Compound	Symmetry	System	Functional	Remark	Result
(101)-oriented AlCo$_{5}$Ga$_{4}$ surface	P4/mmm	film thickness 5.6 Å	DFT (r2SCAN)	-	density of states within about 0.2 eV of the Fermi level 0.422 states/eV per atom; spin polarisation near the Fermi level -4.33 %; largest spin moment on one atom 1.821 μB
NiAs-type CuSn	P6$_{3}$/mmc	Au dopant on a Sn site (AuSn), 1 in every 16 substituted	DFT (PBEsol)	-	density of states within about 0.4 eV of the Fermi level 0.321 states/eV per atom
C$_{2}$SiTa	Cm	Ge dopant on a Si site (GeSi) (site 1 of 2), 1 in every 12 substituted	hybrid DFT (HSE06)	-	substitution energy 1.45 eV
SiTe	C2	2D form, thickness of 2 layers	DFT (LDA)	-	electron affinity 3.78 eV
RuPtNi2Al4	P4mm	(110) surface, 6.4 Å film	DFT (r2SCAN)	-	work function 4.80 eV
In$_{2}$Pd$_{9}$Sb	P4/mmm	-	hybrid DFT (HSE06)	-	density of states within about 0.4 eV of the Fermi level 0.358 states/eV per atom
Au$_{5}$Ba$_{4}$Sr	P4/mmm	-	DFT (r2SCAN)	-	volume 30.9 Å³/atom
AgP2VS6	-	sheet	hybrid DFT (HSE06)	not the ground state	electron affinity 5.07 eV
GeSi$_{5}$VW$_{2}$	I4mm	-	DFT (PBEsol)	without LO-TO splitting	highest zone-center phonon 428 cm-1
(100)-oriented Co$_{4}$Ni surface	C2/m	film thickness 7.1 Å	MS-PBEl	-	work function 4.44 eV
(10$\bar{1}$0)-oriented Al$_{6}$FeGe$_{2}$ surface	P$\bar{6}$2m	film thickness 11.7 Å	WC	-	work function 3.92 eV
As$_{2}$IrLa	-	(11$\bar{2}$0) thin film, roughly 10 angstroms thick, using the ordered phase's crystallographic axes, outermost lanthanum atoms replaced by praseodymium	DFT (PBEsol)	-	density of states within about 0.2 eV of the Fermi level 1.132 states/eV per atom; spin polarisation near the Fermi level 57.78 %; largest spin moment on one atom 2.211 μB
As$_{2}$LaMgNi$_{2}$	C2/m	In dopant on a Mg site (InMg), 1 in every 4 substituted	hybrid DFT (HSE06)	doubtful: it includes the strain energy of another functional's geometry	substitution energy 1.34 eV
At$_{2}$Cl$_{2}$Cs$_{2}$Sn	I4/mmm	Ga dopant on a Sn site (GaSn), 1 in every 5 substituted	DFT (LDA)	doubtful	net spin moment of the cell 0.500 μB; largest spin moment on one atom 0.166 μB
Al$_{4}$Mn	I4/m	-	DFT (PBEsol)	-	volume 14.1 Å³/atom
Ag$_{2}$Br$_{6}$Rh	P$\bar{3}$1m	-	DFT (LDA)	-	density of states within about 0.4 eV of the Fermi level 0.705 states/eV per atom
(100)-oriented Pb$_{2}$SSe$_{2}$Sn surface	Imm2	film thickness 6.3 Å	N12	-	calculated smallest direct gap 0.488 eV
PbCd3SeTe3	Pmm2	neutral Pb vacancy, 32-atom cell	DFT (r2SCAN)	-	calculated widest gap near the Fermi level 0.931 eV; calculated gap between filled and empty levels 0.931 eV
Mo$_{3}$P$_{8}$Ta$_{3}$W$_{2}$	Pm	neutral P-site vacancy (VP) (site 8 of 8), 32-atom host supercell	r2SCAN+SOC	-	density of states within about 0.4 eV of the Fermi level 0.440 states/eV per atom
antiperovskite Ca$_{3}$OSn	Pm$\bar{3}$m	Cl dopant on an O site (ClO), 1 in every 7 substituted	r2SCAN+D3(BJ)	-	calculated gap between filled and empty levels 0.000 eV
(101)-oriented Br$_{2}$Cl$_{4}$PtTl$_{2}$ surface	I4/mmm	film thickness 5.7 Å	HISS	-	calculated band gap 3.34 eV
BaO$_{6}$PbZr$_{2}$	Cm	H dopant on an O site (HO) (site 4 of 4), 1 in every 18 substituted	r2SCAN+rVV10	-	substitution energy 5.56 eV
HfMnPd6	P63/mmc	-	WC	doubtful: it includes the strain energy of another functional's geometry	formation energy -0.56 eV/atom
(11$\bar{2}$0)-oriented O$_{3}$Ru surface	P6$_{3}$22	film thickness 9.4 Å	DFT (r2SCAN)	-	density of states within about 0.2 eV of the Fermi level 0.466 states/eV per atom
Cu$_{6}$Pt$_{5}$Zn	Immm	-	hybrid DFT (HSE06)	doubtful: it includes the strain energy of another functional's geometry	formation energy -0.26 eV/atom
AlAs$_{2}$Hf$_{5}$Zr	Amm2	-	HISS	-	volume 19.6 Å³/atom
(11$\bar{2}$0)-oriented CoNi$_{2}$Pt$_{2}$ surface	R3m	film thickness 6.6 Å	DFT (PBEsol)	-	work function 4.91 eV
(001)-oriented NaCl-type SY surface	-	film thickness 8.2 Å	PET-OMat-S (machine-learned potential)	-	surface energy 0.43 J/m2
Li$_{7}$O$_{6}$Ta	R3	Al dopant on a Li site (AlLi) (site 1 of 3), 1 in every 14 substituted	optB88-vdW	-	net spin moment of the cell 2 μB; largest spin moment on one atom 1.222 μB
(001)-oriented AuCsSe$_{2}$Te surface	C2/c	film thickness 7.3 Å	DFT (r2SCAN)	-	ionization potential 4.78 eV
Ce$_{3}$In$_{2}$	Immm	-	PET-OMat-S (machine-learned potential)	doubtful: it relaxed to a cell whose proportions differ from the given one's by over 8%	formation energy -0.26 eV/atom
A15 Nb$_{3}$Pt	Pm$\bar{3}$n	vanadium dopant on a Pt site, 1 in every 8 substituted	DFT (r2SCAN)	-	lattice constant a 5.171 Å; mean distance from the doped site to its 12 nearest neighbours 2.857 Å; change in volume per atom -0.043 %